[HSE06 on r²SCAN geometries] amorphous InGaZnO4 (a-InGaZnO4), In atom (bonded to 5 O at 2.00 to 2.38 Å), defect-free, quenched sample 3 (remark: such values missed their lab check, which had only other elements; a learned potential made the glass): ¹¹⁵In quadrupole coupling C_Q (eQV_zz/h) = 235 MHz
[LAK on r²SCAN geometries] amorphous In-Ga-Zn oxide (In:Ga:Zn = 4:2:3), In atom (bonded to 5 O; 3.76 Å from the defect) at an O vacancy holding one H (charge +1; as H on metal; the missing O was bonded to 3 In; nearest metals In at 2.0 Å, In at 2.5 Å, Zn at 2.8 Å, In at 2.9 Å and In at 3.3 Å) (remark: such values missed their lab check, which had only other elements; a learned potential made the glass): ¹¹⁵In quadrupole coupling C_Q (eQV_zz/h) = -242 MHz
[HSE06 on r²SCAN geometries] amorphous indium-zinc oxide (1:1 In:Zn), In atom (bonded to 6 O; 3.33 Å from the defect) at interstitial H (charge -1; as a hydroxyl; nearest metals Zn at 2.7 Å, In at 2.7 Å, In at 2.8 Å, Zn at 2.8 Å and In at 3.0 Å) (remark: such values missed their lab check, which had only other elements; a learned potential made the glass; it may ionize in a larger cell; metals trap two of the electrons, and in HSE06 such forms are almost never as stable as charge +1; includes a lasting rearrangement of the glass): ¹¹⁵In quadrupole coupling C_Q (eQV_zz/h) = 268 MHz
[r²SCAN] amorphous In-Ga-Zn oxide (In:Ga:Zn = 2:1:1), In atom (bonded to 6 O at 2.10 to 2.60 Å), defect-free, quenched sample 7 (remark: such values missed their lab check, which had only other elements; a learned potential made the glass): ¹¹⁵In quadrupole coupling C_Q (eQV_zz/h) = 149 MHz, electric-field-gradient (EFG) asymmetry η = 0.66
[r²SCAN] amorphous InGaZnO_x (In/Ga/Zn molar ratio 10/1/1), In atom (bonded to 6 O; 2.70 Å from the defect) at interstitial H (charge -1; as a hydroxyl; nearest metals In at 2.4 Å, In at 2.5 Å, In at 2.6 Å, In at 2.7 Å and In at 2.9 Å) (remark: such values missed their lab check, which had only other elements; a learned potential made the glass; the structure isn't a minimum in HSE06; it may ionize in a larger cell; metals trap two of the electrons, and in HSE06 such forms are almost never as stable as charge +1; includes a lasting rearrangement of the glass): ¹¹⁵In quadrupole coupling C_Q (eQV_zz/h) = 158 MHz, electric-field-gradient (EFG) asymmetry η = 0.87
[r²SCAN with semicore states] amorphous InGaZnO_x (In/Ga/Zn molar ratio 3/2/1), In atom (bonded to 6 O at 2.13 to 2.25 Å), defect-free, quenched sample 1 (remark: such values missed their lab check, which had only other elements; a learned potential made the glass): ¹¹⁵In quadrupole coupling C_Q (eQV_zz/h) = 111 MHz
[HSE06 on r²SCAN geometries] amorphous In-Ga oxide (In:Ga = 3:1), In atom (bonded to 6 O; 3.87 Å from the defect) at interstitial H (charge -1; as H on metal; nearest metals In at 1.8 Å, In at 1.9 Å, Ga at 3.1 Å, In at 3.2 Å and In at 3.4 Å) (remark: such values missed their lab check, which had only other elements; a learned potential made the glass; usually not the lowest form at this charge; includes a lasting rearrangement of the glass): ¹¹⁵In quadrupole coupling C_Q (eQV_zz/h) = -103 MHz
[HSE06 on r²SCAN geometries] amorphous In-Ga-Zn oxide (In:Ga:Zn = 5:1:6), In atom (with a share of the trapped electrons; neighbours O at 2.18, 2.19 and 2.21 Å; nearest metal Zn at 2.62 Å; 5.62 Å from the defect) at interstitial H (charge -1; as a hydroxyl; nearest metals Zn at 2.3 Å, Zn at 2.3 Å, Zn at 2.5 Å, In at 2.6 Å and Ga at 2.7 Å) (remark: such values missed their lab check, which had only other elements; a learned potential made the glass; it may ionize in a larger cell; metals trap two of the electrons, and in HSE06 such forms are almost never as stable as charge +1; includes a lasting rearrangement of the glass): ¹¹⁵In quadrupole coupling C_Q (eQV_zz/h) = 328 MHz, electric-field-gradient (EFG) asymmetry η = 0.60
[LAK on r²SCAN geometries] amorphous In2O3 (a-In2O3), In atom (bonded to 6 O at 2.05 to 2.47 Å), defect-free, quenched sample 1 (remark: such values missed their lab check, which had only other elements; a learned potential made the glass): ¹¹⁵In quadrupole coupling C_Q (eQV_zz/h) = 205 MHz